At the GGA-PBEsol level, the band of the Si-H stretch of SiH bonded to three O (8 modes per cell) on α-cristobalite SiO2(101) with 4.9 Si-H per nm² (A_cell = 1.6 nm²) (remark: not checked against measurements; rough, from few k-points) shows an IR intensity per cell summed over both in-plane directions of 140 km/mol.
At the r2SCAN+rVV10 level, the band of the umbrella of CH3 bonded to N (4 modes per cell) at the reacting site after the step Si-H* + HfCp(NMe2)3 → Si-Hf(C5H5)(NMe2)2* + HNMe2 on Si(100)-(2×1):H with one H bonded to each Si of every dimer (A_cell = 1.2 nm²) (remark: not checked against measurements; this method's intensities are noisy on Si and Ge, and weak ones by twofold or more; the product may have lower forms) shows an absolute IR intensity A per cell (E-field perpendicular to the surface) of 1.5 km/mol.